Calculated properties

compound & symmetry & case & theory & remark & result \\
\hline
Fe$_2$Rh$_8$Zn$_2$Sn$_3$Pb & I4/mmm & - & DFT (r2SCAN) & - & net magnetization 0.53 Bohr magnetons per atom \\
CoPdNi2 & P4/mmm & (110) surface, 5.4 Å film & DFT (r2SCAN) & - & mean NN distance 2.431 angstrom; slab thickness d between the centres of the outermost atoms 3.959 angstrom; shortest nearest-neighbor distance 2.354 angstrom \\
Ni$_8$In$_2$P & P4/mmm & As incorporated on the P sublattice (As$_\text{P}$), 1/4 substitution & PET-OMAD-S (machine-learned potential) & - & ΔE$_{sub}$ 1.31 eV \\
lead(II,IV) oxide & P4$_2$/mbc & Pd incorporated on the Pb sublattice (Pd$_\text{Pb}$) (6-fold site), 1/12 substitution & hybrid DFT (HSE06) & - & lattice parameter a 8.863 angstrom; lattice parameter c 6.495 angstrom; average bond length at the dopant site (6 nearest neighbors) 2.008 angstrom; change in average atomic volume -3.547 % \\
Fe$_7$Pt$_3$Ni$_2$ & P2/m & neutral vacancy on the Fe sublattice (V$_\text{Fe}$) (site 2 of 5), periodic cell with 24 atoms & N12 & - & density of states within about 0.4 eV of the Fermi energy 1.020 states/eV per atom; spin polarisation near the Fermi level -38.93 %; net spin magnetization integrated over the cell 39.1 Bohr magnetons; highest spin magnetic moment among all atomic sites 2.740 Bohr magnetons \\
VNi$_2$Zn$_3$ & P4/mmm & - & PBEsol+DMFT & - & largest lasting magnetic moment of any d shell in the paramagnetic regime 0.681 Bohr magnetons; max. d-shell μ$_{inst}$ 2.106 Bohr magnetons; m*/m$_{band}$ 1.532 \\
HfZr$_4$TiN$_6$ & Pm & O incorporated on the N sublattice (O$_\text{N}$) (next to 2 Ti and 4 Zr), 1/12 substitution & vdW-DF2 & - & density of states within about 0.4 eV of the Fermi energy 0.368 states/eV per atom \\
ordered Sr$_2$ZnSb$_{1.5}$P$_{0.5}$ & Cm & - & DFT (PBEsol) & doubtful: the gap is so narrow that the bands may be crossed or inverted & calculated band-gap energy 0.09 eV \\
LiVTiSe$_4$ & Cm & - & DFT (PBEsol) & - & lattice parameter a 14.04 angstrom; lattice parameter b 3.468 angstrom; lattice parameter c 6.055 angstrom; ρ 5.211 g cm⁻³; mean NN distance 2.528 angstrom; conventional unit cell angle β 114.4 ° \\
HfNi2B2 & I4/mmm & (100) surface, 10.2 Å film & DFT (r2SCAN) & - & surface energy 3.29 J m-2 \\
BeZn$_3$S$_4$ & P$\bar{4}$3m & Ga incorporated on the Zn sublattice (Ga$_\text{Zn}$), 1/12 substitution & DFT (r2SCAN) & - & ΔE$_{sub}$ 2.06 eV \\
Ba$_2$MgAu & P4/mmm & (110) surface plane, thickness t = 11.4 Å & DFT (r2SCAN) & - & density of states within about 0.2 eV of the Fermi energy 0.970 states/eV per atom \\
MgCd2S2Te & P3m1 & - & PBEsol+D3 & doubtful: the gap is so narrow that the bands may be inverted & electron effective mass m* 0.10 m0 \\
ordered InGa$_{0.5}$Al$_{0.5}$O$_3$ & P1 & neutral vacancy on the In sublattice (V$_\text{In}$) (4-fold site), 30-atom supercell, referenced to the pure elements & r²SCAN+D3(BJ) & doubtful: it includes the strain energy of another functional's geometry & defect formation enthalpy ΔH$_f$ 8.32 eV \\
CuGe$_2$P$_3$ & Imm2 & neutral vacancy on the Cu sublattice (V$_\text{Cu}$), periodic cell with 30 atoms & DFT (r2SCAN) & - & mean radial shift ⟨Δr⟩ of the defect's first neighbours (negative if inward) -0.102 angstrom; largest host-atom relaxation distance 0.123 angstrom \\
BaSrSi & Pnma & - & LAK & - & harmonic average of the effective mass of holes over crystal directions 0.226 m0 \\